Formula; Symmetry; System; Theory; Remark; Result; experiment
Li2MgPb; Fm-3m; -; DFT-r2SCAN; -; energy of formation -0.3 eV/atom; -
eulytite (Bi4Si3O12); -; -; DFT-r2SCAN; -; electronic permittivity by r2SCAN 3.93; -
Cs2Ni3Se4; Fmmm; (001) surface, no spin; DFT-PBE; -; surface energy 0.0 J/m2; -
STF-type SiGeO4 at 320 K and 4 bar; -; Cl2 alone; VASP (rev-vdW-DF2); -; "heat of adsorption 32.6 kJ/mol; barrier through the crystal 1.96 RT"; -
+2% strained Cu3Pd/Cu(111) surface at 100 Pa and 400 °C; -; -; VASP (RPBE); counted from water less hydrogen; energy of adsorbed O 1.16 eV; -
4 µm of 3C-SiC, doped to 6e16 cm⁻³; -; -; VASP (PBE); an upper limit; log10 of the tunnelling current at breakdown -20 A/cm²; -
(001) KCu(OH)2 surface; P21/c; -; r²SCAN+rVV10; -; ionization energy 4.1 eV; -
NbN-gated HfO2/SiO2 bilayer (1.4 nm/0.8 nm) containing 1 cap-plane Al, 3 oxygen-plane N, 1 contact-plane Re, 3 contact-plane W and 4 second-plane C atoms; -; -; DFT-PBE; -; work of separation 6.93 J/m²; -
GeH3(NMe2), 120 °C; -; -; B3LYP-D3(BJ); -; "saddle energy on oxide 0.05 eV; reaction energy on oxide -0.42 eV"; -
BaTa2O6; P-31m; -; DFT-r2SCAN; -; energy of formation -3.3 eV/atom; -
Cs5GdO4; Pbca; -; DFT-r2SCAN; -; volume 29 Å³/atom; -
SiO2: α-quartz with 1 N and 1 O added, structure dcced2; -; -; our DFT code (PBEsol); -; energy from the start -4.13 eV; -
BN: monolayer hexagonal BN with 2 O added, and 1 B and 2 N removed, structure c2a6f7; -; -; DFT-r2SCAN; -; energy from the start -2.61 eV; -
TaVO5; Pnma; -; DFT-HSE06; -; calculated least direct gap 3.58 eV; -
Cu4TeI2; P-3m1; -; HSE06+D3; -; energy of formation -0.2 eV/atom; -
(0001) Mg2Rh2PdSn4 surface; P3m1; -; RPBE; -; "adsorption energy of H by RPBE -0.09 eV; adsorption energy of CO by RPBE -1.08 eV; adsorption energy of H less that of CO by RPBE 0.99 eV"; -
Pb(AsF6)F3; C2/c; -; optB86b-vdW; -; energy of formation -2.0 eV/atom; -
Ca5Si2N6; C2/m; -; DFT-r2SCAN; -; energy of formation -1.3 eV/atom; -
LaPdSbO6; P312; -; r²SCAN+rVV10; -; energy of formation -2.0 eV/atom; -
LuIr3; Pm-3m; -; DFT-PBE; -; volume 16 Å³/atom; -
Na2SbF5; P1; -; DFT-r2SCAN; -; volume 15 Å³/atom; -
CuI doped to 10^15.1 cm⁻³ with zinc and grown at 350 °C with the anion chemical potential a fraction 0.9 of the way from the anion-poor to the anion-rich limit; -; -; VASP (PBEsol with hybrid band edges); -; "log10 of the holes per cm³ 19.34; acceptor level 0.150 eV"; -
KN3; Pa-3; -; r²SCAN+rVV10; -; "density 1.81 g/cm³; cohesive energy 4.03 eV/atom"; KN3 (body-centred tetragonal, I4/mcm): density = 2.04 g/cm³
CsZnF3; P63/mmc; ion: Zn, by: vacancy, directions: 1; r²SCAN (on a learned potential's structures, which DFT didn't relax again where its forces were small, with any size correction from that potential's own relaxations); -; migration barrier for Zn by vacancies 0.65 eV; -
Cd2P2O7; C2/m; -; PBE0; -; net moment 0.0 μB/atom; -
Ca in 10 nm of Ga17In19N36; -; -; VASP (PBE+U); -; "level above the valence edge 0.4944 eV; barrier to electron capture 0.246 eV; log10 of the SRH lifetime -6.73 s; log10 of the internal quantum efficiency at 10 A/cm² 1.76 %"; -
Pt3Pd/Ir(111) under +0.8% strain at 90 °C; -; -; RPBE energies in a Boltzmann average over cells with 0 to 3 CO; -; CO coverage 0.25 ML; -
NV⁻ in 3C-SiC (3 side C, ε = (−2, −2, +1)%); -; -; r²SCAN with broken-symmetry determinants; -; zero-spin state above the triplet 0.17 eV; -
Ti3Rh9Pt6H2; C2; -; DFT-r2SCAN; -; energy of formation -0.5 eV/atom; -
Si(001) surface with 4 added O and 1 added H (configuration 973068); -; -; our DFT code (PBEsol); -; energy from the start -6.87 eV; -
Th2N3H; P3m1; -; DFT-HSE06; -; calculated band gap 2.5 eV; -
chalcopyrite CuGaS2; -; -; an optimally tuned hybrid (PBE-based, with a spin-orbit correction); -; calculated excess of the least direct gap over the band gap, by the optimally tuned hybrid 0.00 eV; -